| crystal | symmetry | case | measured | theory | remark | result |
|---|---|---|---|---|---|---|
| ZrCuGaGe | P4/nmm | Zn substituting for Cu, 1 in 8 | - | DFT-PBEsol | - | substitution energy 0.0 eV |
| monoclinic Sn4Si9C | No. 8 | - | - | PET-OMat-S (machine-learned potential) | - | shear modulus (Hill average) 37.34 GPa; Young's modulus (Hill average) 94.45 GPa; highest zone-centre vibration of the computed cell 662.1 cm⁻¹; Poisson's ratio (Hill average) 0.265; longitudinal speed of sound in a polycrystal 5.403 km/s; transverse speed of sound in a polycrystal 3.057 km/s |
| rhombohedral Pb2BiLa3Sn2O12 | No. 146 | - | - | DFT-PBEsol | - | hole mass (harmonic mean over directions) 1.818 m_e |
| rhombohedral Ni2BaGe | No. 166 | - | - | vdW-DF | - | theoretical band gap 0.0 eV |
| YCu2O4 | C2/c | Ni substituting for Cu, 1 in 8 | - | r2SCAN+rVV10 | - | density of states within about 0.4 eV of the Fermi level 0.225 states/eV per atom; spin polarisation near the Fermi level 40.07 %; net spin moment of the cell 2.999 μB; largest spin moment on one atom 0.557 μB |
| Y3RhGa3Sn2 | P-62m | (10-10) surface, 12.4 Å film | - | DFT-r2SCAN | - | density of states within about 0.2 eV of the Fermi level 0.439 states/eV per atom |
| alpha-PbO2-type GeO2 | Pbcn | - | GeO2 (rutile, P42/mnm): band gap = 4.68 eV | TASK | - | theoretical band gap 3.6 eV |
| Ca2MnO4 | Pbam | - | - | DFT-PBEsol | - | mean electron mass 1.23 m_e |
| cubic AlIrRuZr | No. 216 | neutral Zr on the Ru site, 32-atom cell | - | DFT-r2SCAN | - | mean outward shift of the defect site's first shell of neighbours 0.080 Å; largest shift of a host atom 0.096 Å |
| trigonal zinc oxide | No. 156 | neutral missing O atom (site 1 of 6), 36-atom cell, O-rich | - | rev-vdW-DF2 | doubtful: it includes the strain energy of another functional's geometry | defect formation energy 3.7 eV |
| tetragonal Al5RhY | No. 123 | neutral Al on the Y site, 56-atom cell | - | DFT-r2SCAN | - | density of states within about 0.4 eV of the Fermi level 0.275 states/eV per atom |
| monoclinic ZnCdMg2O4(010) slab | No. 8 | 5.0 Å film | - | DFT-HSE06 | - | ionization energy 6.4 eV |